Within r2SCAN with semicore states, a Zn atom (bonded to 5 O at 1.96 to 2.32 Å) in amorphous indium-zinc oxide (1:3 In:Zn) (undefected host, quenched structure no. 4) (remark: such values missed their lab check; a learned potential made the glass) is found to have a QCC C_Q for Zn-67 of -23.0 MHz.
Within RPBE//rev-vdW-DF2, Rh(acac)(cod) adsorbed on Rh(111) precovered with 1.3 acac per nm² (1.57 nm² cell, acac: acetylacetonate, cod: 1,5-cyclooctadiene) (remark: the same calculation in rev-vdW-DF2 missed its lab check on clean surfaces) is found to have a binding energy to the surface (negative if bound) of 1.37 eV and a change in adsorption energy relative to the clean surface (positive = weaker binding) of 0.87 eV.